r²SCAN+rVV10 gives a (100)-oriented surface of Cs3AgF4 (space group Immm) (4.0 Å thick film) an electron affinity (EA) of 0.55 eV.